Computed values

[r2SCAN] rhombohedral In₂GaAlO₆ (space group R3, no. 146), Hg_{Ga} center, site fraction 1/4: net spin moment of the cell = 1 μB, largest spin moment on one atom = 0.154 μB
[BLYP] monoclinic Li₄CuFeCl₈ (space group C2/m, no. 12), Se_{Cl} center (next to 1 Fe and 4 Li), 12.5% Se doping: net spin moment of the cell = 3.433 μB, largest spin moment on one atom = 3.032 μB
[PBEsol] Ti2SiGe (space group C2/m), As substituting for Si, 20% As: lattice constant a = 8.545 Å, lattice constant b = 3.630 Å, lattice constant c = 4.512 Å, mean distance from the doped site to its 12 nearest neighbours = 2.833 Å, change in volume per atom = 1.520 %
[PBE] orthorhombic silicon(IV) selenide (space group Fdd2, no. 43): formation energy = -0.4 eV per atom; vs experiment: SiSe2 (phase not stated): formation enthalpy -177.6 kJ/mol (single crystal, 298.15 K, fluorine combustion calorimetry)